{"formula": "bare TiN(100) surface", "case": "reaction TiI4 → TiI3* + I* at a full inhibitor layer of aniline (bound by aniline → C6H6N* + ½ H2; 4.5 per nm²), less one molecule per cell,, 1.78 nm² cell", "xc": "r²SCAN+rVV10", "remark": "not checked against measurements; the top may be a constrained point on the way into the layer", "ETS − E(separated reactants) [eV]": -0.10, "ΔE‡ shift of the TS level by the inhibitor (inhibited − uninhibited, best site on each) [eV]": 3.64}
{"formula": "NH2/H-terminated Si(100)-(2×1) (one of each per dimer, all NH2 on the same side of the dimer row)", "case": "reaction Mo(CO)6 → MoC6O6(NH2)* (in which the surface's Si-N bond parts, with what it took from the surface in brackets), 1.18 nm² cell", "xc": "HSE06-D3(BJ)//r²SCAN+rVV10", "remark": "not checked against measurements", "adsorbed-product state energy with respect to the isolated reactants (with annealing of the surface) [eV]": -0.31}
{"formula": "methylated a-SiO2 (SiOCH model) with 2.8 Si-CH3 and 1.4 OH per nm²", "case": "reaction O-[C3H9Si]* + Cu(dmap)2 → O-Cu(dmap)* + [C3H9Si]dmap (Cu(dmap)2 = bis(1-dimethylamino-2-propoxo)copper) at a full inhibitor layer of (dimethylamino)trimethylsilane (bound by SiMe3(NMe2) + H* → SiC3H9* + C2H7N; 0.7 per nm²), 1.45 nm² cell, gas at 10 Pa", "xc": "transition-state theory on r²SCAN+rVV10", "remark": "not checked against measurements; one patch of a glass that a learned potential made; the slab may have a lower form; with estimated vibrations", "log₁₀ of the net reaction rate per surface site (s⁻¹) at 150 °C, side reactions ignored": -11.1, "log₁₀ of the net reaction rate per surface site (s⁻¹) at 250 °C, side reactions ignored": -9.5, "log₁₀ of the net reaction rate per surface site (s⁻¹) at 350 °C, side reactions ignored": -8.4}
{"formula": "Cl(0.5 ML, fourfold hollow)/Cu(100) in a c(2×2) structure", "case": "MoO2Cl2 adsorbed, 1.01 nm² cell", "xc": "optB88-vdW//r²SCAN+rVV10", "remark": "not checked against measurements", "adsorption energy for molecular (undissociated) adsorption, negative if favourable [eV]": -0.49}
{"formula": "a-HfO2 slab with 6.7 surface OH per nm²", "case": "reaction O-H* + InCp → O-In* + CpH (InCp = (cyclopentadienyl)indium), 1.19 nm² cell, gas at 10 Pa", "xc": "transition-state theory on optB88-vdW//r²SCAN+rVV10", "remark": "not checked against measurements; one patch of a glass that a learned potential made", "Arrhenius activation energy for desorption of the gaseous product at 250 °C [eV]": 0.38, "base-10 logarithm of the product desorption rate constant in s⁻¹ at 250 °C": 12.4}
{"formula": "amorphous InGaZnO4 with 6.9 OH per nm²", "case": "bis(ethylbenzene)molybdenum adsorbed, 1.16 nm² cell, gas at 10 Pa", "xc": "transition-state theory on optB88-vdW//r²SCAN+rVV10", "remark": "not checked against measurements; an electron probably moves on adsorption; one patch of a glass that a learned potential made; the slab has a lower form", "log10 of the equilibrium site occupancy (fraction of sites) by the intact molecule at 250 °C, neglecting reactions": -0.2}
{"formula": "β-Si3N4(0001) with a mixed termination of Si-H at 6.0 nm⁻² and NH at 6.0 nm⁻²", "case": "reaction N-H* + Ru(EtCp)2 → N-Ru(EtCp)* + EtCpH (Ru(EtCp)2 = bis(ethylcyclopentadienyl)ruthenium), 1.50 nm² cell", "xc": "rev-vdW-DF2//r²SCAN+rVV10", "remark": "not checked against measurements; the gaseous product is hardly bound there", "ΔE_rxn (separated reactants → adsorbed products) [eV]": 1.93}
{"formula": "bare (0001) face of ruthenium", "case": "reaction 2 SiC4H11O3* → SiC4H12O3* + C4H9 + SiHO3* at a full inhibitor layer of butyltrihydroxysilane (bound by Si(nBu)(OH)3 → SiC4H11O3* + ½ H2; 5.1 per nm²), 1.57 nm² cell", "xc": "transition-state theory on rev-vdW-DF2//r²SCAN+rVV10", "remark": "r2SCAN+rVV10 missed its lab check on layers' densities and losses; with estimated vibrations", "Arrhenius activation energy for the forward reaction (250 °C) [eV]": 2.54, "log10 of the forward reaction rate constant in s⁻¹, T = 250 °C": -10.7, "log10 of the site-normalised forward rate (s⁻¹) at 250 °C, reverse step neglected": -10.7}